r2SCAN meta-GGA run on MgAg2Ga3 (Pmc21) finished: resistivity times mean free path along worst axis = 14.5 ×10⁻¹⁶ Ω m²